DFT results

Task: estimate the LAK on r2SCAN geometries result for an O atom (bonded to 3 In; to 3 In and 1 Ga without the defect; 1.60 Å from the defect) at an O vacancy (charge +2; the missing O was bonded to 2 In and 1 Zn; nearest metals In at 1.9 Å, In at 2.3 Å, Zn at 2.4 Å, Ga at 3.4 Å and Ga at 3.5 Å) in InGaZnO4 in the amorphous phase (remark: such values missed their lab check; a learned potential made the glass; includes a lasting rearrangement of the glass).
Answer: quadrupole coupling C_Q of ¹⁷O 5.17 MHz